r2SCAN meta-GGA gives the fluorite-type CoSi2 (111) surface (remark: on (111), N next to Si, H to Co) a barrier to splitting adsorbed NH3 in r2SCAN of 0.90 eV, a barrier to splitting gaseous NH3 in r2SCAN of 0.13 eV and a transition-state energy for splitting NH3 in r2SCAN of 0.133 eV. r2SCAN meta-GGA predicts that the ScGe2 (111) surface [Cmcm, orthorhombic] (remark: on (111), N next to Sc, H to Ge and Sc) has a barrier to splitting adsorbed NH3 in r2SCAN of 1.25 eV, a barrier to splitting gaseous NH3 in r2SCAN of 0.22 eV and a transition-state energy for splitting NH3 in r2SCAN of 0.221 eV.